Relaxed structures from a DFT study of O on Sb's site at the Ga core of the 90° Shockley partial in GaSb (F-43m)

They can include metastable forms and reference structures, such as a clean host or a free molecule. Learned potentials proposed many of the starting structures, and made any amorphous part.

The defect in the dipole's cell (Ga288OSb287, net moment 1 μB), relaxed in r2SCAN:
576
Lattice="21.2393 -21.3152 0.0118 23.7565 21.3152 -0.032 0 0 17.3492" pbc="T T T"
Sb 22.134 -18.205 0.018
Ga 24.61 -17.304 0.018
Sb 16.978 -14.642 0.019
Sb 24.493 -14.648 0.014
Ga 19.488 -13.752 0.02
Ga 26.957 -13.709 0.015
Sb 11.886 -11.1 0.032
Sb 19.448 -11.09 0.018
Sb 26.922 -11.068 0.007
Ga 14.41 -10.197 0.011
Ga 21.957 -10.206 0.012
Sb 29.431 -7.557 0
Sb 21.987 -7.546 0.012
Ga 24.493 -6.652 0.006
Ga 31.924 -6.7 0.02
Ga 16.987 -6.647 0.013
Ga 9.376 -6.538 0.027
Sb 17.099 -3.988 0.012
Sb 24.608 -3.992 0.004
Sb 31.972 -4.049 0.018
Sb 9.371 -3.848 0.031
Ga 4.176 -3.102 0.027
Ga 19.645 -3.113 0.004
Ga 27.118 -3.095 -0.004
Sb 19.971 -0.465 0.006
Ga 1.259 0.455 0.043
Ga 14.664 0.543 0.02
Ga 22.489 0.453 -0.011
Sb 15.366 3.133 -0.005
Sb 22.832 3.1 -0.006
Sb 38.355 3.058 0.01
Ga 17.876 3.969 -0.005
Ga 25.36 4.014 -0.004
Ga 40.852 4.014 -0.004
Ga 10.709 4.098 0.004
Sb 18.016 6.623 0.002
Sb 33.095 6.602 0.028
Sb 25.496 6.672 -0.001
Ga 20.506 7.526 -0.003
Ga 35.628 7.52 0.002
Ga 13.137 7.554 -0.013
Ga 28.022 7.561 0.005
Sb 13.132 10.182 -0.007
Sb 20.56 10.182 0.003
Sb 28.081 10.23 0.003
Ga 15.615 11.042 0.03
Ga 23.049 11.093 -0.004
Ga 30.604 11.132 0.02
Sb 23.03 13.753 -0.006
Sb 30.615 13.814 0.005
Ga 18.064 14.569 -0.012
Ga 25.525 14.653 -0.006
Sb 25.433 17.312 -0.014
Ga 20.417 18.179 -0.012
Ga 11.937 -2.894 0.067
Sb 3.811 -0.445 0.113
Ga 33.068 3.908 0.072
Sb 15.592 13.679 0.071
Ga 34.474 -3.262 0.191
Sb 34.994 -0.682 0.699
Sb 37.636 -0.661 1.921
Sb 13.267 -3.947 2.146
Sb 31.1 -0.497 2.122
Sb 16.135 -0.4 2.103
Ga 18.695 0.427 2.137
Ga 26.257 0.46 2.094
Ga 42.532 0.47 2.143
Sb 11.779 2.925 2.12
Ga 7.045 4.053 2.139
Ga 9.419 7.609 2.129
Sb 18.397 -18.195 2.183
Ga 20.888 -17.294 2.185
Sb 20.757 -14.642 2.183
Sb 28.199 -14.619 2.158
Ga 15.66 -13.801 2.189
Ga 23.249 -13.755 2.18
Sb 15.655 -11.114 2.188
Sb 23.205 -11.099 2.177
Sb 30.628 -11.082 2.159
Ga 33.131 -10.285 2.166
Ga 10.623 -10.167 2.203
Ga 18.179 -10.212 2.19
Ga 25.692 -10.196 2.178
Sb 33.121 -7.659 2.169
Sb 10.645 -7.47 2.198
Sb 18.216 -7.539 2.197
Sb 25.717 -7.546 2.173
Ga 20.742 -6.658 2.183
Ga 28.211 -6.669 2.166
Ga 13.194 -6.612 2.168
Sb 20.859 -3.996 2.188
Sb 28.304 -4.013 2.165
Sb 5.516 -3.936 2.195
Ga 38.015 -3.276 2.171
Ga 30.8 -3.156 2.189
Ga 15.832 -3.054 2.161
Ga 23.384 -3.095 2.169
Ga 8.039 -2.981 2.205
Sb 23.701 -0.444 2.15
Ga 5.255 0.471 2.185
Sb 4.616 3.094 2.165
Sb 19.089 3.074 2.155
Sb 26.617 3.106 2.151
Ga 36.936 3.855 2.172
Ga 14.145 4.027 2.154
Ga 21.595 3.985 2.155
Ga 29.192 3.966 2.161
Sb 21.741 6.643 2.162
Sb 29.288 6.641 2.165
Sb 36.885 6.564 2.163
Sb 14.309 6.667 2.171
Ga 16.802 7.506 2.172
Ga 31.834 7.502 2.21
Ga 24.243 7.558 2.164
Sb 16.839 10.152 2.189
Sb 24.306 10.22 2.166
Sb 31.869 10.198 2.186
Ga 19.316 11.061 2.171
Ga 26.815 11.124 2.166
Sb 19.293 13.714 2.171
Sb 26.814 13.791 2.162
Ga 21.768 14.624 2.163
Ga 29.328 14.708 2.168
Sb 21.667 17.28 2.153
Ga 24.139 18.188 2.151
Sb 23.798 20.848 2.159
Ga 35.596 -6.817 2.279
Sb 7.944 -0.295 2.272
Sb 34.285 3.008 2.294
Sb 35.57 -4.186 2.38
Ga 33.548 0.442 2.612
Sb 12.477 -0.293 3.696
Sb 41.245 -0.47 4.247
Ga 29.863 0.447 4.242
Ga 38.668 0.448 4.204
Ga 10.687 4.13 4.199
Sb 22.144 -18.21 4.346
Ga 24.619 -17.311 4.348
Sb 24.49 -14.66 4.344
Ga 19.486 -13.765 4.35
Ga 26.964 -13.763 4.338
Sb 19.451 -11.104 4.35
Sb 26.909 -11.118 4.339
Ga 21.958 -10.215 4.345
Ga 29.388 -10.243 4.332
Sb 21.992 -7.556 4.343
Sb 29.385 -7.612 4.336
Ga 31.887 -6.849 4.337
Ga 24.492 -6.653 4.339
Sb 31.888 -4.232 4.333
Sb 24.606 -3.998 4.332
Ga 4.157 -3.105 4.345
Ga 27.11 -3.105 4.328
Ga 12.033 -2.909 4.287
Sb 27.371 -0.451 4.301
Sb 3.863 -0.439 4.294
Ga 14.97 0.444 4.328
Ga 1.323 0.458 4.299
Ga 22.445 0.45 4.327
Sb 15.407 3.093 4.283
Sb 22.824 3.097 4.321
Sb 38.324 3.091 4.323
Sb 8.222 3.233 4.341
Ga 17.895 3.973 4.325
Ga 25.36 3.999 4.318
Ga 40.849 4 4.312
Sb 18.021 6.626 4.34
Sb 25.497 6.664 4.325
Sb 10.644 6.752 4.286
Ga 20.51 7.525 4.33
Ga 35.627 7.502 4.343
Ga 13.124 7.583 4.334
Ga 28.024 7.556 4.327
Sb 13.123 10.21 4.341
Sb 20.561 10.178 4.333
Sb 28.084 10.23 4.33
Ga 23.047 11.092 4.334
Ga 30.608 11.139 4.343
Sb 23.027 13.75 4.331
Sb 30.625 13.828 4.335
Ga 18.063 14.588 4.348
Ga 25.521 14.648 4.326
Sb 25.421 17.306 4.318
Ga 20.425 18.193 4.316
Sb 16.974 -14.656 4.352
Sb 11.883 -11.113 4.365
Ga 14.404 -10.189 4.361
Sb 14.43 -7.505 4.357
Ga 16.961 -6.606 4.361
Ga 9.391 -6.509 4.371
Sb 39.231 -4.078 4.364
Sb 17.044 -3.93 4.371
Sb 9.408 -3.801 4.37
Ga 19.607 -3.086 4.351
Sb 19.864 -0.433 4.361
Sb 30.424 3.062 4.357
Sb 33.088 6.59 4.411
Ga 15.622 11.02 4.366
Sb 15.611 13.65 4.408
Ga 34.298 -3.289 4.545
Ga 33.051 3.894 4.469
Ga 8.862 0.667 4.677
Sb 33.804 -0.696 5.069
Ga 11.136 0.62 5.77
Sb 31.148 -0.668 6.261
Sb 37.678 -0.509 6.435
Ga 42.532 0.452 6.411
Sb 11.798 3.153 6.378
Sb 23.854 20.87 6.443
Sb 18.371 -18.212 6.514
Ga 20.869 -17.315 6.514
Sb 20.746 -14.659 6.519
Sb 28.183 -14.61 6.527
Ga 15.71 -13.757 6.526
Ga 23.241 -13.772 6.515
Sb 15.683 -11.088 6.522
Sb 23.194 -11.114 6.514
Sb 30.63 -11.095 6.499
Ga 33.122 -10.259 6.522
Ga 10.623 -10.175 6.534
Ga 18.2 -10.199 6.515
Ga 25.681 -10.215 6.503
Sb 25.7 -7.567 6.506
Sb 33.117 -7.63 6.531
Sb 10.635 -7.478 6.537
Sb 18.234 -7.535 6.509
Ga 20.756 -6.655 6.508
Ga 28.192 -6.704 6.505
Ga 13.165 -6.551 6.517
Sb 28.256 -4.062 6.504
Sb 5.439 -4.007 6.518
Sb 20.873 -3.996 6.5
Sb 13.201 -3.852 6.514
Ga 30.747 -3.27 6.48
Ga 37.975 -3.175 6.512
Ga 7.935 -3.065 6.516
Ga 23.396 -3.095 6.499
Sb 23.694 -0.445 6.485
Ga 4.885 0.453 6.546
Ga 26.216 0.476 6.479
Sb 4.595 3.111 6.515
Sb 19.089 3.079 6.501
Sb 26.592 3.118 6.496
Ga 14.28 4.001 6.47
Ga 21.603 3.979 6.493
Ga 29.149 4.001 6.494
Ga 37.043 3.983 6.531
Ga 7.036 4.07 6.519
Sb 21.74 6.64 6.499
Sb 14.326 6.651 6.488
Sb 29.269 6.665 6.506
Sb 36.952 6.651 6.509
Ga 16.81 7.519 6.512
Ga 24.245 7.541 6.496
Ga 31.81 7.54 6.545
Ga 9.419 7.584 6.467
Sb 16.846 10.161 6.534
Sb 24.297 10.202 6.5
Sb 31.857 10.221 6.522
Ga 19.329 11.054 6.504
Ga 26.804 11.092 6.5
Sb 19.311 13.701 6.501
Sb 26.782 13.755 6.497
Ga 21.777 14.642 6.497
Ga 29.288 14.648 6.498
Sb 21.679 17.301 6.489
Ga 24.155 18.206 6.486
Ga 35.604 -6.808 6.581
Ga 15.786 -3.004 6.557
Sb 7.363 -0.445 6.571
Ga 18.582 0.444 6.55
Sb 34.519 3.059 6.639
Sb 35.578 -4.176 6.65
Sb 15.953 -0.338 6.687
Ga 35.247 0.488 6.947
Sb 11.071 -0.41 8.281
Ga 30.119 0.451 8.539
Ga 11.726 -3.007 8.602
Sb 19.955 -0.457 8.643
Sb 27.528 -0.452 8.582
Sb 41.419 -0.468 8.623
Ga 38.927 0.43 8.55
Ga 22.478 0.454 8.641
Sb 30.459 3.092 8.635
Ga 10.679 4.084 8.572
Sb 10.643 6.713 8.625
Sb 22.12 -18.212 8.69
Ga 24.591 -17.308 8.686
Sb 24.487 -14.652 8.687
Sb 16.981 -14.65 8.697
Ga 19.491 -13.757 8.691
Ga 26.948 -13.708 8.676
Sb 11.883 -11.101 8.706
Sb 19.451 -11.095 8.687
Sb 26.919 -11.068 8.677
Ga 14.405 -10.19 8.685
Ga 21.959 -10.209 8.683
Ga 29.411 -10.198 8.663
Sb 29.43 -7.554 8.675
Sb 14.442 -7.507 8.666
Sb 21.99 -7.548 8.68
Ga 24.494 -6.65 8.675
Ga 31.925 -6.7 8.692
Ga 9.31 -6.624 8.707
Ga 16.983 -6.644 8.678
Sb 39.225 -4.103 8.657
Sb 9.225 -3.958 8.708
Sb 17.095 -3.982 8.666
Sb 24.61 -3.99 8.67
Sb 31.974 -4.049 8.691
Ga 4.163 -3.109 8.702
Ga 19.643 -3.107 8.671
Ga 27.12 -3.094 8.668
Ga 1.253 0.447 8.706
Ga 8.587 0.433 8.73
Sb 8.258 3.111 8.657
Sb 22.83 3.1 8.665
Sb 38.357 3.056 8.683
Sb 15.483 3.22 8.682
Ga 33.066 3.907 8.745
Ga 17.965 4.04 8.674
Ga 25.357 4.007 8.667
Ga 40.857 4.007 8.671
Sb 33.093 6.601 8.702
Sb 18.054 6.676 8.681
Sb 25.488 6.664 8.672
Ga 28.012 7.544 8.679
Ga 35.627 7.518 8.676
Ga 13.129 7.554 8.651
Ga 20.539 7.556 8.672
Sb 13.127 10.182 8.662
Sb 20.574 10.204 8.678
Sb 28.061 10.209 8.677
Ga 15.613 11.044 8.701
Ga 23.06 11.104 8.67
Ga 30.58 11.094 8.694
Sb 15.593 13.681 8.744
Sb 23.031 13.76 8.668
Sb 30.561 13.764 8.679
Ga 18.066 14.571 8.662
Ga 25.524 14.653 8.668
Sb 25.423 17.31 8.662
Ga 20.424 18.18 8.661
Sb 3.797 -0.452 8.765
Ga 34.477 -3.262 8.865
Ga 14.879 0.663 9.026
Sb 34.999 -0.682 9.374
Ga 12.614 0.663 10.143
Sb 37.644 -0.659 10.593
Sb 13.228 -3.843 10.742
Sb 11.859 3.177 10.73
Sb 28.182 -14.607 10.825
Sb 30.627 -11.089 10.826
Ga 33.128 -10.282 10.836
Ga 25.69 -10.192 10.847
Sb 33.12 -7.657 10.842
Sb 25.716 -7.541 10.845
Ga 20.745 -6.663 10.849
Ga 28.212 -6.669 10.843
Ga 13.178 -6.537 10.803
Sb 20.869 -4 10.845
Sb 28.303 -4.012 10.839
Ga 38.018 -3.275 10.845
Ga 15.858 -3.058 10.824
Ga 23.392 -3.094 10.836
Sb 31.095 -0.497 10.793
Sb 23.713 -0.444 10.801
Ga 26.263 0.462 10.757
Ga 42.539 0.466 10.821
Sb 4.588 3.1 10.843
Sb 19.129 3.095 10.843
Sb 26.618 3.108 10.825
Ga 36.937 3.854 10.845
Ga 21.625 3.996 10.84
Ga 29.193 3.967 10.836
Ga 7.013 4.072 10.779
Ga 14.277 4.149 10.819
Sb 29.287 6.641 10.84
Sb 36.885 6.564 10.838
Sb 21.754 6.652 10.841
Sb 14.348 6.758 10.847
Ga 9.41 7.6 10.78
Ga 24.252 7.559 10.842
Sb 24.304 10.218 10.843
Ga 19.334 11.085 10.848
Ga 26.81 11.113 10.845
Sb 19.302 13.732 10.847
Sb 26.796 13.777 10.842
Ga 21.776 14.634 10.84
Sb 21.672 17.287 10.831
Ga 24.144 18.191 10.833
Sb 23.808 20.852 10.84
Sb 18.396 -18.2 10.862
Ga 20.885 -17.297 10.863
Sb 20.756 -14.644 10.858
Ga 15.66 -13.8 10.862
Ga 23.247 -13.755 10.854
Sb 15.654 -11.11 10.859
Sb 23.204 -11.099 10.85
Ga 10.626 -10.166 10.878
Ga 18.181 -10.217 10.856
Sb 10.643 -7.469 10.868
Sb 18.22 -7.545 10.856
Sb 5.472 -3.971 10.882
Ga 30.799 -3.156 10.862
Ga 7.982 -3.031 10.923
Sb 16.38 -0.441 10.893
Ga 18.873 0.44 10.862
Ga 5.095 0.459 10.923
Ga 31.835 7.502 10.885
Ga 16.843 7.558 10.851
Sb 16.858 10.191 10.865
Sb 31.869 10.198 10.861
Ga 29.305 14.679 10.852
Ga 35.597 -6.816 10.953
Sb 34.284 3.008 10.968
Sb 35.571 -4.184 11.054
Sb 7.681 -0.362 11.069
Ga 33.546 0.442 11.283
Sb 12.581 -0.34 12.743
Sb 41.247 -0.468 12.925
Ga 29.86 0.447 12.915
Ga 38.669 0.449 12.879
Ga 10.644 4.136 12.908
Sb 10.647 6.758 12.939
Sb 22.136 -18.207 13.031
Ga 24.609 -17.304 13.03
Sb 16.974 -14.654 13.026
Sb 24.484 -14.654 13.023
Ga 19.486 -13.763 13.024
Ga 26.955 -13.747 13.007
Sb 11.886 -11.108 13.04
Sb 19.45 -11.102 13.023
Sb 26.906 -11.106 13.011
Ga 29.393 -10.253 13.007
Ga 14.398 -10.162 13.019
Ga 21.958 -10.214 13.019
Sb 21.99 -7.555 13.016
Sb 29.387 -7.619 13.011
Sb 14.421 -7.468 13.001
Ga 31.887 -6.849 13.012
Ga 24.491 -6.652 13.013
Ga 16.971 -6.629 13.024
Ga 9.4 -6.507 13.045
Sb 31.886 -4.232 13.007
Sb 39.231 -4.075 13.041
Sb 17.072 -3.964 13.023
Sb 24.606 -3.996 13.005
Sb 9.437 -3.801 13.048
Ga 4.15 -3.115 13.046
Ga 19.635 -3.101 13.015
Ga 27.11 -3.103 13.003
Ga 12.096 -2.965 12.985
Sb 3.805 -0.452 13.048
Sb 27.367 -0.448 12.974
Ga 15.126 0.407 13.043
Ga 1.286 0.457 13.016
Ga 22.541 0.451 13.014
Sb 15.417 3.084 12.954
Sb 22.846 3.103 13.008
Sb 30.424 3.063 13.033
Sb 38.323 3.092 12.999
Sb 8.176 3.264 12.987
Ga 17.901 3.975 13.004
Ga 25.374 4.006 12.999
Ga 40.849 4.001 12.988
Sb 18.027 6.631 13.016
Sb 25.505 6.669 13.005
Ga 20.515 7.526 13.008
Ga 35.629 7.505 13.018
Ga 13.123 7.609 13.009
Ga 28.03 7.561 13.005
Sb 13.12 10.23 13.017
Sb 20.563 10.18 13.01
Sb 28.088 10.233 13.008
Ga 15.623 11.03 13.043
Ga 23.049 11.091 13.013
Ga 30.613 11.143 13.02
Sb 23.025 13.749 13.01
Sb 30.631 13.83 13.014
Ga 18.064 14.592 13.026
Ga 25.518 14.643 13.01
Sb 25.415 17.3 13.005
Ga 20.425 18.195 12.995
Sb 20.004 -0.456 13.058
Ga 33.05 3.896 13.144
Sb 33.089 6.593 13.087
Sb 15.612 13.657 13.085
Ga 34.296 -3.288 13.219
Ga 8.736 0.698 13.329
Sb 33.799 -0.695 13.742
Ga 10.898 0.819 14.554
Sb 31.144 -0.668 14.936
Sb 37.674 -0.508 15.109
Ga 42.514 0.454 15.1
Sb 11.789 3.253 15.097
Ga 14.291 4.027 15.123
Ga 9.434 7.569 15.145
Sb 23.827 20.868 15.147
Sb 18.369 -18.208 15.194
Ga 20.867 -17.309 15.197
Sb 20.745 -14.653 15.198
Sb 28.181 -14.576 15.194
Ga 23.24 -13.766 15.195
Ga 15.707 -13.746 15.195
Sb 15.678 -11.076 15.184
Sb 23.192 -11.109 15.192
Sb 30.638 -11.105 15.177
Ga 33.123 -10.254 15.204
Ga 10.63 -10.165 15.21
Ga 18.2 -10.2 15.191
Ga 25.681 -10.214 15.182
Sb 25.698 -7.565 15.183
Sb 33.116 -7.626 15.21
Sb 10.656 -7.465 15.21
Sb 18.233 -7.538 15.187
Ga 20.756 -6.659 15.185
Ga 28.192 -6.706 15.179
Ga 13.189 -6.55 15.197
Sb 28.253 -4.063 15.179
Sb 5.475 -3.997 15.204
Sb 20.877 -4.002 15.181
Sb 13.251 -3.861 15.231
Ga 30.745 -3.27 15.156
Ga 37.973 -3.174 15.188
Ga 7.985 -3.062 15.207
Ga 23.401 -3.099 15.179
Ga 15.842 -3.049 15.208
Sb 23.728 -0.45 15.19
Ga 18.721 0.436 15.214
Ga 26.239 0.479 15.169
Sb 4.606 3.121 15.19
Sb 19.092 3.081 15.18
Sb 26.602 3.122 15.178
Ga 21.605 3.984 15.175
Ga 29.156 4.006 15.173
Ga 37.042 3.985 15.206
Ga 7.033 4.116 15.183
Sb 21.743 6.642 15.178
Sb 14.323 6.67 15.157
Sb 29.276 6.671 15.184
Sb 36.952 6.653 15.184
Ga 16.811 7.523 15.185
Ga 24.248 7.545 15.175
Ga 31.814 7.547 15.223
Sb 16.846 10.164 15.21
Sb 24.302 10.205 15.178
Sb 31.866 10.231 15.198
Ga 19.328 11.054 15.18
Ga 26.81 11.099 15.179
Sb 19.31 13.7 15.178
Sb 26.795 13.761 15.176
Ga 21.774 14.64 15.176
Ga 29.304 14.659 15.181
Sb 21.674 17.299 15.168
Ga 24.148 18.205 15.17
Ga 35.604 -6.806 15.258
Sb 35.575 -4.174 15.326
Sb 7.395 -0.448 15.285
Sb 16.152 -0.4 15.312
Ga 4.905 0.464 15.264
Sb 34.519 3.06 15.314
Ga 35.244 0.488 15.62
O 10.686 0.265 16.477
Ga 38.915 0.432 17.229
Ga 30.125 0.45 17.22
Ga 8.903 0.563 17.204
Ga 29.414 -10.202 17.339
Sb 14.451 -7.52 17.348
Sb 39.22 -4.105 17.332
Sb 27.536 -0.454 17.271
Sb 41.401 -0.47 17.304
Ga 12.263 -0.416 17.338
Sb 30.463 3.092 17.313
Sb 8.274 3.178 17.308
Sb 10.657 6.728 17.329
